Compound; System; Method; Remark; Result
gas-phase reaction RuI3 + SiH4 → RuHI2 + SiH3I; -; PBE0-D3(BJ); not checked against measurements; "reaction enthalpy change, ΔH_rxn (298 K) -1.7 kJ mol⁻¹; reaction entropy ΔSr (298 K, 1 bar) 18 J/(mol K)"
gas-phase reaction GaH2(OMe) → GaH + MeOH; -; ωB97M(2)//PBE0-D3(BJ); not checked against measurements; reaction enthalpy change, ΔH_rxn (298 K) 131.9 kJ mol⁻¹
gas-phase reaction Sn(iPr)(NMe2)3 → SnH(NMe2)3 + propene; -; ωB97M-V//PBE0-D3(BJ); not checked against measurements; "reaction enthalpy change, ΔH_rxn (298 K) 101.8 kJ mol⁻¹; ΔrG (298 K, 1 bar) 49 kJ mol⁻¹; ΔrG (500 K, 1 bar) 10 kJ mol⁻¹; ΔrG (700 K, 1 bar) -28 kJ mol⁻¹"
gas-phase reaction cyclo[CH(CH(CH3)2)CH2CH2CH(CH3)CH2CH2] → cyclo[C(CH3)CH2CH2CH(CH(CH3)2)CH2CH] + H2; -; CCSD(T)//PBE0-D3(BJ); not checked against measurements; molar enthalpy of reaction at 298 K 106.5 kJ mol⁻¹
gas-phase reaction AsH2Ph → AsH + C6H6; -; CCSD(T)//PBE0-D3(BJ); not checked against measurements; reaction enthalpy change, ΔH_rxn (298 K) 123.1 kJ mol⁻¹
the gas-phase ligand exchange RhCl(PF3)2 + AlH3 → RhH(PF3)2 + AlH2Cl; -; PBE0-D3(BJ)//ωB97X-D3(BJ); not checked against measurements; enthalpy change from reactants to products at 298 K -67.0 kJ mol⁻¹
gas-phase reaction Al(C2H5)2(MeCp) → Al(C2H5)(MeCp) + C2H5; -; CCSD(T)//PBE0-D3(BJ); not checked against measurements; molar enthalpy of reaction at 298 K 298.6 kJ mol⁻¹
the gas-phase reaction NH2CH2CH2NH2 → 2 CH2NH2; -; CCSD(T)//PBE0-D3(BJ); not checked against measurements; molar enthalpy of reaction at 298 K 317.2 kJ mol⁻¹
gas-phase H2O oxidative addition at the rhodium center of [Rh(acac)(CO)] affording [RhH(acac)(OH)(CO)]; acac: acetylacetonate; r2SCAN-D4//ωB97X-D3(BJ); the same calculation in ωB97M-V missed its lab check on transition metals' reaction enthalpies; enthalpy change from reactants to products at 298 K -57.8 kJ mol⁻¹
gas-phase reaction Ru(cymene)(chd) → Ru(cymene) + chd; chd: 1,3-cyclohexadiene, cymene: p-cymene; r2SCAN+rVV10//PBE0-D3(BJ); not checked against measurements; molar enthalpy of reaction at 298 K 375.7 kJ mol⁻¹
gas-phase reaction Ru(C2H5)Cp(CO)2 + Si(NH2)4 → Ru(NHSi(NH2)3)Cp(CO)2 + C2H6; "second reactant: a molecular model of an amino group; surface modeled: silicon nitride"; ωB97M-V//ωB97X-D3(BJ); not checked against measurements; "enthalpy change from reactants to products at 298 K 13.6 kJ mol⁻¹; Gibbs free energy change for the reaction at 100 °C and 1 bar 18.5 kJ mol⁻¹; Gibbs free energy change for the reaction at 200 °C and 1 bar 20.7 kJ mol⁻¹; Gibbs free energy change for the reaction at 300 °C and 1 bar 23.0 kJ mol⁻¹; Gibbs free energy change for the reaction at 400 °C and 1 bar 25.6 kJ mol⁻¹"
gas-phase reaction ZnI2 + H2S → ZnI(SH) + HI; -; ωB97M(2)//PBE0-D3(BJ); not checked against measurements; reaction enthalpy change, ΔH_rxn (298 K) 59.2 kJ mol⁻¹